DFT results

LDA gives Mn7Al2 (P-3m1) a magnetization M of 0.2 μ_B/atom.